Calculated properties

## rocksalt magnesia, complex formed by nitrogen on the oxygen site and nitrogen on the oxygen site, charge -1, spin 1/2, about D2h symmetry, nucleus: N with 6 Mg at 2.09 to 2.12 Å, part of the defect and with the most spin, mean of 2 alike
r2SCAN on HSE06 geometries results
quadrupole coupling eQVzz/h of ¹⁴N: 3.77 MHz
net spin on the atom (in its Voronoi cell): 0.438 electrons

## gaseous MoSCl3, name: trichlorosulfidomolybdenum
G0W0@ωB97X-D3(BJ)//ωB97X-D3(BJ) results
remark: not checked against measurements
binding energy of occupied level 7 (counted from the highest, with levels of like energy grouped): 12.5 eV
binding energy of occupied level 8 (counted from the highest, with levels of like energy grouped): 13.2 eV
binding energy of occupied level 9 (counted from the highest, with levels of like energy grouped): 13.4 eV
binding energy of occupied level 10 (counted from the highest, with levels of like energy grouped): 13.8 eV
binding energy of occupied level 11 (counted from the highest, with levels of like energy grouped): 14.2 eV
binding energy of occupied level 12 (counted from the highest, with levels of like energy grouped): 21.5 eV

## amorphous 2:3:1 indium-gallium-zinc oxide, Ga atom (bonded to 4 O; to 5 O without the defect; 2.45 Å from the defect) at an O vacancy holding one H (charge -1; as H on metal; the missing O was bonded to 2 In and 2 Ga; nearest metals Ga at 1.8 Å, In at 2.4 Å, Ga at 2.5 Å, In at 3.1 Å and In at 3.3 Å)
DFT-r2SCAN results
remark: such values missed their lab check; a learned potential made the glass; it may ionize in a larger cell; metals trap two of the electrons, and in HSE06 such forms are almost never as stable as charge +1
quadrupole coupling C_Q of ⁷¹Ga: -10.5 MHz
field-gradient asymmetry η: 0.83

## Si(111) covered by 1 ML H (one per top Si atom), etch step (*Si)SiI3 + I(g) → *Si• + SiI4(g) (I• breaking the last Si-Si back bond; once the site has reacted with 2 HI), 1.15 nm² cell
rev-vdW-DF2//r2SCAN+rVV10 results
remark: not checked against measurements; its electronic state is in doubt; other bonds change too; the path was followed in a higher electronic state
desorption energy of the gaseous product: 0.46 eV

## fluorinated α-Al2O3(1-102) (terminal F 8.2 per nm², bridging F 8.2 per nm²), surface F atom (bonded to Al, and to Hf of the adsorbate; 0.1 Å below the adsorbate-free surface's top heavy atom; F-Al 1.75 Å, F-adsorbate Hf 2.12 Å) beside reacted HfCl4 (split into Cl3Hf (on F) and Cl (on Al)), coverage 0.82 per nm²
r2SCAN on r2SCAN+rVV10 geometries results
remark: the surface is metastable, as it has a lower form; other products may be lower
Bader charge of F (ground state): -0.81 e
Bader charge of F (with the core hole, counting its charge): -0.02 e

## gaseous AlCl2(NHMe), name: dichloro(methylamido)aluminium
G0W0@ωB97X-D3(BJ)//ωB97X-D3(BJ) results
remark: not checked against measurements
binding energy of occupied level 8 (counted from the highest, with levels of like energy grouped): 14.5 eV
binding energy of occupied level 9 (counted from the highest, with levels of like energy grouped): 15.3 eV
binding energy of occupied level 10 (counted from the highest, with levels of like energy grouped): 15.4 eV
binding energy of occupied level 11 (counted from the highest, with levels of like energy grouped): 16.9 eV
binding energy of occupied level 12 (counted from the highest, with levels of like energy grouped): 22.1 eV
binding energy of occupied level 13 (counted from the highest, with levels of like energy grouped): 25.1 eV

## amorphous gallium zinc oxide with an atomic Ga:Zn ratio of 2:1, O atom (neighbours Ga at 1.84 Å (which has 4 O), Ga at 1.94 Å (4 O), Zn at 2.08 Å (4 O); 2.67 Å from the defect) at an O vacancy holding two H (charge +1; as H2; the missing O was bonded to 2 Ga and 2 Zn; nearest metals Ga at 2.2 Å, Ga at 2.3 Å, Zn at 2.3 Å, Zn at 2.4 Å and Zn at 3.4 Å)
LAK on r2SCAN geometries results
remark: not checked against measurements; a learned potential made the glass; this form is never the stable one in HSE06
isotropic ¹⁷O hyperfine coupling: -70.2 MHz
principal ¹⁷O hyperfine value (smallest in size): -62.1 MHz
principal ¹⁷O hyperfine value (middle in size): -62.3 MHz
principal ¹⁷O hyperfine value (largest in size): -86.2 MHz

## rutile stannic oxide, complex formed by nitrogen on the oxygen site and zinc on the tin site, charge 0, spin 1/2, about C1 symmetry, nucleus: Zn with 5 O at 1.92 to 2.22 Å, part of the defect, 2.46 Å from the atom with the most spin
DFT-HSE06 results
quadrupole coupling eQVzz/h of ⁶⁷Zn: 16.9 MHz
field-gradient asymmetry η: 0.50
net spin on the atom (in its Voronoi cell): 0.013 electrons
net s spin on the atom (in its PAW sphere): -0.003 electrons
net p spin on the atom (in its PAW sphere): -0.003 electrons
net d spin on the atom (in its PAW sphere): 0.015 electrons

## an extra Ni atom in amorphous GeSe, charge +3, Fermi level at mid-gap, mean over cells' lowest sites
HSE06 on r2SCAN geometries results
remark: not checked against measurements; a learned potential made the glass; an electronic state is unsure; charge or spin leaves the guest in some cells
solution energy (against a free Ni atom): -2.53 eV

## the reaction HI* → H* + I* on Ru/Si-terminated CsCl-type RuSi(110) precovered with 5.1 I per nm², 0.97 nm² cell
optB88-vdW//rev-vdW-DF2 results
remark: not checked against measurements; the layer rearranges into a higher form than its reference, and a lower one may exist
reaction energy (each species adsorbed separately): -0.35 eV

## Langmuir–Hinshelwood step cyclo[CH(O)CHCHCHCHCH](a) + O(a) → cyclo[CCHCH(O)CHCHCH](a) + OH(a) over W(110)
harmonic transition-state theory on optB88-vdW//rev-vdW-DF2 results
remark: the same calculation in rev-vdW-DF2 missed its lab check on barriers
log10 of the forward rate constant in s⁻¹ (200 °C, per site at unit coverages): -3.0
log10 of the forward rate constant in s⁻¹ (300 °C, per site at unit coverages): -0.1
log10 of the forward rate constant in s⁻¹ (400 °C, per site at unit coverages): 1.8
log10 of the backward rate constant in s⁻¹ (300 °C, per site at unit coverages): 6.9

## ordered Hf0.5Zr0.5O2 [Pc], yttrium on the zirconium site, polar orthorhombic phase, Hf and Zr in alternate (001) planes, charge 0, spin 1/2, about C1 symmetry, nucleus: O with 2 Hf at 2.08 to 2.12 Å and 1 Zr at 2.21 Å, 2.71 Å from the atom with the most spin
r2SCAN on HSE06 geometries results
remark: a lower, rearranged state exists; in a test radical the isotropic part was over 25% off the all-electron value
isotropic ¹⁷O hyperfine coupling a: -11.6 MHz
axial ¹⁷O hyperfine coupling b (A∥ = a + 2b): -11.9 MHz